Simulation summary

With G0W0 from r2SCAN (with r2SCAN's spin-orbit coupling added), we obtain for Be<sub>2</sub>Sn<sub>3</sub>Se<sub>3</sub>S<sub>3</sub>Cl<sub>4</sub> (P2/m) a theoretical min. direct gap (G0W0, incl. SOC) of 2.18 eV and a theoretical minimum direct gap minus fundamental gap from G0W0 with spin-orbit coupling of 0.31 eV.
Calculations on TaMoTeF<sub>15</sub> (P-3) with G0W0 from r2SCAN (with r2SCAN's spin-orbit coupling added) yield a theoretical min. direct gap (G0W0, incl. SOC) of 6.70 eV and a theoretical minimum direct gap minus fundamental gap from G0W0 with spin-orbit coupling of 0.04 eV.
Calculations on In<sub>5</sub>Ga<sub>3</sub>N<sub>8</sub> (indium gallium nitride) (P-4) with G0W0 from r2SCAN (with r2SCAN's spin-orbit coupling added) yield a theoretical min. direct gap (G0W0, incl. SOC) of 1.12 eV and a theoretical minimum direct gap minus fundamental gap from G0W0 with spin-orbit coupling of 0.00 eV.
Calculations on BaPbO<sub>2</sub> (barium lead oxide) (C2/c) with G0W0 from r2SCAN (with r2SCAN's spin-orbit coupling added) yield a theoretical min. direct gap (G0W0, incl. SOC) of 2.97 eV and a theoretical minimum direct gap minus fundamental gap from G0W0 with spin-orbit coupling of 0.00 eV.
Calculations on Na<sub>4</sub>HgTe<sub>2</sub> (sodium mercury telluride) (P4/mmm) with G0W0 from r2SCAN (with r2SCAN's spin-orbit coupling added) yield a theoretical min. direct gap (G0W0, incl. SOC) of 1.80 eV and a theoretical minimum direct gap minus fundamental gap from G0W0 with spin-orbit coupling of 0.00 eV.
With G0W0 from r2SCAN (with r2SCAN's spin-orbit coupling added), we obtain for Cd<sub>8</sub>Sb<sub>2</sub>Te<sub>5</sub> (C2/c) a theoretical min. direct gap (G0W0, incl. SOC) of 0.79 eV and a theoretical minimum direct gap minus fundamental gap from G0W0 with spin-orbit coupling of 0.00 eV.
With G0W0 from r2SCAN (with r2SCAN's spin-orbit coupling added), we obtain for SrCa<sub>4</sub>O<sub>5</sub> (strontium calcium oxide) (I4/m) a theoretical min. direct gap (G0W0, incl. SOC) of 6.33 eV and a theoretical minimum direct gap minus fundamental gap from G0W0 with spin-orbit coupling of 0.09 eV.
With G0W0 from r2SCAN (with r2SCAN's spin-orbit coupling added), we obtain for Ca4MgTe3Se2 (C2/m) a theoretical min. direct gap (G0W0, incl. SOC) of 3.58 eV and a theoretical minimum direct gap minus fundamental gap from G0W0 with spin-orbit coupling of 0.23 eV.
Calculations on LiGaSe2 (P2/m) with G0W0 from r2SCAN (with r2SCAN's spin-orbit coupling added) yield a theoretical min. direct gap (G0W0, incl. SOC) of 2.81 eV and a theoretical minimum direct gap minus fundamental gap from G0W0 with spin-orbit coupling of 0.00 eV.
With G0W0 from r2SCAN (with r2SCAN's spin-orbit coupling added), we obtain for LiScHf4Zr15O39 (P1) a theoretical min. direct gap (G0W0, incl. SOC) of 2.72 eV and a theoretical minimum direct gap minus fundamental gap from G0W0 with spin-orbit coupling of 0.02 eV.
Calculations on downeyite (SeO<sub>2</sub>) with G0W0 from r2SCAN (with r2SCAN's spin-orbit coupling added) yield a theoretical min. direct gap (G0W0, incl. SOC) of 6.09 eV and a theoretical minimum direct gap minus fundamental gap from G0W0 with spin-orbit coupling of 0.28 eV.
Calculations on GaSe (gallium selenide) (P-6m2) with G0W0 from r2SCAN (with r2SCAN's spin-orbit coupling added) yield a theoretical min. direct gap (G0W0, incl. SOC) of 1.88 eV and a theoretical minimum direct gap minus fundamental gap from G0W0 with spin-orbit coupling of 0.00 eV.